Relaxed structures from a DFT study of As on Ga's site near the interface of Al2O3 on cation-terminated In0.5Ga0.5As(001)

They can include metastable forms and reference structures, such as a clean host or a free molecule. Learned potentials proposed many of the starting structures, and made any amorphous part.

A periodic cell (Al116As97Ga55H4In56O196), relaxed in HSE06:
524
Lattice="11.849 11.7451 0 -11.849 11.7451 0 0.4268 0.5867 31.418" pbc="T T T"
In -5.335 5.624 0.03
In -5.338 17.375 0.024
Ga -2.756 3.128 0.098
O -3.99 10.574 0.118
O 7.856 10.562 0.129
In -11.363 11.848 0.064
In 0.494 11.84 0.08
Ga -2.77 14.866 0.077
Ga 2.669 3.304 0.235
Ga 2.667 15.047 0.24
In -0.427 6.602 0.272
In -0.434 18.342 0.272
In -5.715 11.788 0.452
In 6.138 11.786 0.464
Ga -8.932 9.161 0.837
Ga -2.89 9.259 0.831
Ga 8.962 9.252 0.839
Ga 2.925 9.159 0.851
As 4.396 4.735 1.519
As 4.392 16.478 1.521
As -1.586 4.707 1.664
As -4.203 13.535 1.654
As 7.65 13.533 1.662
As -1.595 16.443 1.653
As -4.315 7.447 1.756
As 1.551 7.459 1.825
As -10.159 13.401 1.823
As 1.69 13.403 1.831
As -4.315 19.186 1.758
As 1.547 19.205 1.816
As -1.306 10.76 1.872
As 10.549 10.753 1.87
As -7.418 10.615 2.009
As 4.434 10.618 2.02
In 0.054 3.203 3.114
In -5.917 14.999 3.073
In 0.045 14.95 3.112
In 5.927 14.995 3.073
Ga 3.111 6.073 3.193
Ga -2.827 12.094 3.225
Ga 9.026 12.08 3.224
Ga 3.101 17.818 3.191
Ga -2.954 6.063 3.258
In -5.846 8.949 3.282
In 6.007 8.946 3.282
In 0.084 9.105 3.305
Ga -2.954 17.801 3.255
In 0.082 20.842 3.307
Ga -8.839 12.079 3.399
Ga 3.01 12.082 3.408
As 1.695 4.615 4.629
As -4.212 10.52 4.628
As 7.639 10.512 4.632
As 1.683 16.362 4.631
As -1.531 1.816 4.702
As -4.328 4.606 4.688
As -1.541 7.57 4.679
As 4.348 7.583 4.734
As -7.38 13.537 4.716
As 4.464 13.541 4.723
As -1.534 13.573 4.712
As -4.323 16.352 4.696
As -1.542 19.305 4.682
As 4.338 19.328 4.73
As -10.165 10.524 4.788
As 1.682 10.53 4.793
In 0.107 6.112 6.103
Ga -2.886 9.064 6.147
In -5.811 11.978 6.126
In 6.036 11.975 6.121
In 0.094 17.848 6.121
In 0.042 0.291 6.154
Ga -2.927 3.195 6.175
Ga 3.046 3.206 6.167
In -5.875 6.115 6.157
In 5.986 6.12 6.167
Ga -8.822 9.064 6.236
Ga 3.036 9.068 6.232
Ga 8.962 9.051 6.151
In 0.038 12.041 6.16
Ga -2.923 14.954 6.197
Ga 3.029 14.951 6.172
As 1.67 1.733 7.622
As -1.515 4.656 7.581
As 4.398 4.667 7.648
As -4.272 7.599 7.605
As 1.656 7.58 7.635
As 7.585 7.596 7.634
As -7.422 10.546 7.634
As -1.538 10.544 7.622
As 10.31 10.538 7.617
As 4.423 10.557 7.637
As 7.583 13.447 7.641
As -4.261 13.45 7.647
As 1.655 13.484 7.638
As -1.52 16.413 7.633
As 4.384 16.411 7.645
As 1.645 19.32 7.647
Ga -2.88 6.113 9.034
In 0.058 3.195 9.081
Ga 3.033 6.131 9.101
In -5.854 9.059 9.103
In 0.057 9.067 9.081
In 5.995 9.075 9.103
Ga -8.812 12.009 9.087
Ga -2.901 11.989 9.123
Ga 3.025 12.012 9.099
Ga 8.957 11.993 9.109
In -5.85 14.938 9.104
In 0.041 14.922 9.127
In 5.98 14.928 9.095
Ga -2.884 17.871 9.106
Ga 3.021 17.865 9.111
In 0.036 20.803 9.087
As -4.242 4.666 10.524
As 1.638 4.685 10.546
As -1.506 7.53 10.506
As -10.213 10.538 10.534
As 1.631 10.554 10.55
As 4.408 7.589 10.564
As -4.23 10.478 10.573
As 7.59 10.528 10.583
As -1.522 13.429 10.616
As -7.45 13.476 10.568
As 4.379 13.485 10.578
As 10.335 13.462 10.569
As -4.244 16.397 10.595
As 1.632 16.423 10.575
As -1.525 19.327 10.592
As 4.404 19.313 10.567
Ga -2.868 3.228 12.007
Ga 2.997 3.22 11.984
Ga -2.793 8.988 12
Ga 8.944 9.04 12.043
Ga 2.985 9.053 11.967
In -5.844 11.959 11.985
In 6.021 12.048 12.028
Ga 2.983 14.952 12.027
In 6.036 17.861 12.039
Ga 2.967 20.766 11.961
In 0.082 6.147 12.067
In 6.028 6.156 12.058
In -0.015 11.872 12.132
In 11.918 11.99 12.056
Ga -2.876 14.915 12.073
In 0.062 17.867 12.094
As 4.312 4.741 13.442
As -7.513 10.5 13.353
As 4.363 10.528 13.373
As 1.622 1.814 13.476
As -1.504 4.659 13.536
As -4.187 7.546 13.522
As 1.622 7.679 13.541
As -1.743 10.521 13.528
As 10.309 10.488 13.503
As 1.583 13.516 13.489
As 7.621 13.547 13.483
As -4.452 13.603 13.516
As 4.411 16.393 13.474
As -1.508 16.368 13.584
As -4.22 19.329 13.584
As 1.65 19.368 13.555
In -5.857 9.111 14.773
Ga -8.807 12.033 14.764
Ga 3.04 12.033 14.793
Ga 2.986 6.174 14.938
In -0.16 9.046 14.931
In 5.974 9.163 14.88
Ga 8.984 12.042 14.9
Ga 3.121 17.908 14.935
In 5.98 14.95 14.989
In -6.03 15.084 14.998
In 0.065 3.237 15.083
Ga -2.849 6.071 15.074
In 0.176 15.054 15.111
Ga -2.849 17.819 15.083
In -0.044 20.739 15.058
As -3.212 12.562 15.356
As -10.272 10.716 16.226
As 1.5 10.719 16.195
As -4.52 10.76 16.314
As 7.456 10.759 16.316
As 4.542 13.219 16.328
As -7.372 13.262 16.319
As 4.456 7.622 16.364
As 4.538 19.374 16.373
As 1.732 4.726 16.492
As 10.363 13.358 16.489
As -4.289 16.341 16.534
As 7.628 16.295 16.538
As 1.888 16.491 16.498
As -1.461 7.472 16.653
As -1.45 19.176 16.687
Ga -3.476 14.047 17.338
As -1.042 14.113 17.271
Ga 2.84 9.1 17.392
Ga 2.903 20.829 17.414
Ga 8.766 9.105 17.506
Ga -3.07 9.151 17.486
Ga -8.801 14.677 17.638
Ga 3.176 14.679 17.661
In -5.422 6.481 17.797
In 6.339 6.504 17.803
In 0.404 0.519 18.02
Ga 8.866 14.58 18.014
In 0.607 12.238 18.141
O 1.537 8.005 18.177
H -0.606 15.197 18.223
O 1.558 19.754 18.166
In 0.468 6.215 18.305
In -5.886 12.068 18.28
In 6.111 12.142 18.288
In 0.559 17.935 18.286
O -4.48 8.226 18.358
O 7.381 8.168 18.396
O 1.611 2.142 18.595
O 1.822 13.858 18.691
O -4.091 13.147 18.869
O 7.862 13.245 18.944
O -7.519 15.082 18.948
H -2.212 3.725 19.03
O 4.433 15.102 18.976
O -9.02 10.025 19.103
O 2.798 10.073 19.083
O -3.063 10.181 19.113
O 8.771 10.158 19.128
O 3.398 6.028 19.517
O 3.431 17.778 19.542
Al 1.366 8.995 19.601
O -7.539 12.441 19.62
O 4.398 12.461 19.616
Al 1.383 20.721 19.609
O 5.74 10.246 19.672
O -6.123 10.251 19.708
O 0.742 4.643 19.768
Al 4.596 4.839 19.793
Al -4.604 9.327 19.756
O -0.341 9.33 19.817
Al 7.238 9.303 19.761
O 0.8 16.384 19.774
Al 4.65 16.608 19.821
O -5.769 17.587 19.785
O 6.123 17.619 19.796
O 11.665 11.779 19.941
O -0.308 21.096 19.854
O -0.092 11.73 20.019
Al 1.175 2.978 20.082
Al 10.219 10.643 20.135
Al -1.61 10.656 20.131
Al 4.064 10.803 20.141
Al 1.253 14.724 20.112
Al -7.81 10.782 20.179
O -0.021 6.977 20.475
O 0.005 18.722 20.471
Al -7.45 14.002 20.576
Al 4.447 14.01 20.598
Al -3.798 13.223 20.684
O -0.351 2.512 20.832
Al 8.054 13.23 20.765
O -0.305 14.257 20.808
O 2.316 8.343 20.943
O -5.535 13.957 20.868
O 6.328 13.962 20.929
Al 3.133 6.827 20.994
Al 3.16 18.576 21.02
O 2.321 20.08 20.967
O 2.63 2.947 21.097
O 9.61 12.239 21.125
O -2.222 12.256 21.07
O 2.686 14.708 21.137
O -4.602 8.233 21.186
O 7.23 8.214 21.194
Al 0.494 5.53 21.252
Al -0.81 8.357 21.333
Al 0.525 17.279 21.252
Al -0.799 20.091 21.341
Al -5.591 6.735 21.372
Al 6.232 6.719 21.353
O -2.219 9.57 21.417
O -3.213 14.855 21.399
O -7.053 15.769 21.372
O 4.836 15.797 21.404
O -2.218 21.281 21.413
O 8.614 14.852 21.514
Al -0.36 12.602 21.637
Al 11.458 12.594 21.628
O -8.63 10.636 21.825
O 3.232 10.641 21.798
O -4.445 11.943 21.887
O 7.391 11.934 21.935
Al -1.496 15.031 21.914
Al -5.094 15.438 21.865
Al 6.763 15.448 21.934
Al -1.511 3.296 21.954
O 2.159 5.679 21.992
O 4.589 6.939 21.982
O 2.182 17.426 22.011
O 4.614 18.695 22.004
O -0.853 4.925 22.237
O -7.49 12.955 22.17
O 4.365 12.951 22.186
O -0.833 16.658 22.213
O -4.864 17.183 22.327
Al 3.101 4.096 22.44
O -10.565 12.683 22.386
O 1.308 12.696 22.396
O 6.99 17.203 22.368
O -1.916 7.41 22.464
Al -3.313 8.575 22.493
O 0.381 9.068 22.504
Al 2.198 9.27 22.463
Al 3.135 15.855 22.465
O -1.913 19.13 22.461
Al -3.314 20.294 22.489
O 0.377 20.792 22.533
Al 2.191 21.005 22.488
Al -5.802 12.847 22.582
Al 6.041 12.846 22.625
Al -2.816 11.501 22.773
Al 9.023 11.492 22.812
Al -8.934 12.141 22.814
Al 2.928 12.127 22.823
O 10.907 11.439 23.021
O -0.937 11.452 23.006
O -0.788 14.078 23.236
O -0.803 2.33 23.262
O -5.243 14.447 23.315
O 6.58 14.448 23.379
Al -1.534 6.05 23.489
Al -1.511 17.77 23.476
O 1.634 3.761 23.605
O 2.914 8.112 23.622
O 1.662 15.51 23.623
O 2.927 19.856 23.644
O 4.191 4.77 23.687
O -3.262 9.984 23.659
O 8.589 9.954 23.662
O 4.215 16.524 23.718
Al 1.068 2.073 23.789
Al 3.83 6.571 23.79
O -4.207 7.709 23.827
Al -0.004 10.232 23.801
Al 1.095 13.824 23.795
Al 3.861 18.327 23.823
O -4.213 19.423 23.824
Al -0.008 21.968 23.819
O -2.946 12.916 23.923
O 8.886 12.901 23.966
Al -4.489 17.712 24.009
Al -4.529 6.009 24.055
O 1.825 10.336 24.059
O 1.816 22.074 24.079
O -2.838 16.907 24.22
O -2.856 5.198 24.254
O -0.063 6.377 24.437
O -5.615 12.219 24.354
O 6.22 12.21 24.391
O 2.847 13.038 24.369
O -9.016 13.056 24.351
O -0.052 18.107 24.439
Al -4.45 13.528 24.563
Al 7.385 13.518 24.614
Al 1.211 5.119 24.724
Al 1.233 16.866 24.739
O 5.282 6.809 24.751
O 5.326 18.581 24.757
Al -1.495 13.44 24.897
Al 10.349 13.434 24.916
Al 8.207 8.935 25.09
Al -3.64 8.962 25.089
Al 2.431 8.983 25.086
Al 2.433 20.73 25.103
O 0.277 1.463 25.237
O 2.658 5.948 25.243
O -0.79 9.568 25.224
O 0.282 13.219 25.23
Al -6.776 16.468 25.239
O -5.007 16.551 25.226
O -0.793 21.301 25.241
Al 5.085 16.413 25.262
O 6.843 16.548 25.255
O 2.676 17.699 25.266
O 6.386 9.547 25.393
O -5.46 9.568 25.403
O -2.343 19.308 25.545
O -2.343 7.581 25.552
Al -3.275 4.153 25.721
Al -0.416 7.783 25.703
Al -3.274 15.892 25.712
Al -0.413 19.517 25.703
O -1.577 3.368 25.791
Al -5.726 11.258 25.845
O -1.57 15.115 25.789
Al -6.418 8.185 25.915
Al 5.421 8.164 25.894
Al 6.121 11.229 25.867
Al 3.738 13.221 25.894
Al -8.12 13.251 25.875
O -3.971 14.269 26.027
O -7.2 14.823 25.955
O 4.664 14.787 25.976
O 7.875 14.274 26.07
O 1.276 8.325 26.207
O 3.754 8.772 26.207
O 1.278 20.057 26.214
O 3.758 20.525 26.222
O 1.059 4.322 26.306
O -2.064 12.26 26.273
O 9.787 12.252 26.294
O 1.072 16.065 26.318
O -7.226 11.854 26.523
O 4.62 11.821 26.551
O -3.217 9.716 26.682
O 8.626 9.702 26.681
Al -1.527 10.52 26.684
Al 10.319 10.51 26.697
Al 0.774 1.059 26.842
Al 0.778 12.806 26.834
O 4.552 5.392 26.909
O 4.568 17.114 26.916
Al 2.645 5.123 27.009
Al 2.657 16.863 27.029
Al -0.396 3.675 27.095
O -0.681 6.581 27.05
Al -2.444 6.666 27.054
O -5.241 7.484 27.09
O 6.592 7.488 27.088
O 0.28 11.19 27.053
O 2.431 13.243 27.125
O -9.422 13.252 27.114
Al -0.391 15.417 27.095
O -0.681 18.318 27.051
Al -2.444 18.405 27.051
O 0.282 22.931 27.061
O -4.863 12.069 27.208
O 6.986 12.062 27.217
O -3.111 16.805 27.247
O -3.095 5.057 27.263
Al 8.496 13.037 27.381
Al -3.355 13.052 27.367
Al 2.632 8.11 27.587
Al 2.632 19.85 27.597
Al -6.977 15.44 27.723
Al 4.885 15.419 27.744
O -0.264 2.079 27.874
O -0.263 13.818 27.872
O 1.949 6.469 27.974
Al 7.658 8.847 28.023
Al -4.179 8.854 28.025
O 1.951 18.208 27.991
Al 5.614 6.356 28.133
Al 5.635 18.087 28.13
O 3.123 3.831 28.199
O -0.99 9.461 28.196
O 3.135 15.566 28.213
O -0.996 21.209 28.21
Al -6.402 12.152 28.342
Al 0.292 6.217 28.443
O 4.191 7.587 28.404
O -5.747 9.706 28.449
O 6.093 9.723 28.445
Al 5.444 12.124 28.358
Al 0.29 17.956 28.446
O 4.201 19.317 28.396
O -2.955 7.479 28.464
O 4.938 13.85 28.476
O -6.915 13.871 28.46
O -3.101 14.441 28.511
O 8.82 14.428 28.536
O -5.578 16.391 28.474
O 6.296 16.368 28.477
O -2.961 19.219 28.459
Al 0.404 10.414 28.598
Al 0.395 22.17 28.614
O -0.07 4.506 28.686
O 1.997 9.539 28.675
Al -8.743 13.723 28.748
Al -3.843 15.991 28.715
Al 8.036 15.976 28.726
O -0.071 16.245 28.688
O 1.993 21.287 28.677
O -2.58 12.09 28.835
O 9.255 12.074 28.845
Al 3.108 13.71 28.762
O -8.101 11.92 29.126
O 3.74 11.913 29.146
Al -1.207 13.116 29.238
Al 10.597 13.156 29.232
Al -1.824 8.488 29.447
Al -6.624 8.568 29.424
Al 5.221 8.581 29.426
Al -1.834 20.226 29.449
O -3.362 9.533 29.491
O 8.47 9.516 29.498
O -0.371 7.202 29.675
Al -8.786 10.491 29.743
O -0.046 11.753 29.721
O -0.383 18.937 29.676
O -0.068 23.521 29.719
O -5.655 7.107 29.76
O 6.193 7.125 29.757
Al 3.054 10.484 29.758
Al -3.76 11.18 29.769
Al 8.082 11.164 29.782
O 6.533 12.041 29.839
O -5.314 12.051 29.825
O 1.743 2.137 29.909
O 1.735 13.873 29.914
Al 0.655 3.536 30.018
Al 0.65 15.275 30.022
O -3.526 4.747 30.449
O -3.537 16.501 30.439
O -0.946 2.684 30.565
O -7.647 9.387 30.57
O 4.203 9.39 30.581
O -0.952 14.415 30.552
H -7.705 14.99 30.686
H 4.139 14.978 30.693
O 1.5 4.642 31.073
O 1.496 16.38 31.075
O -1.401 8.786 31.18
O -9.681 10.788 31.225
O 2.163 10.775 31.242
O -1.405 20.527 31.18
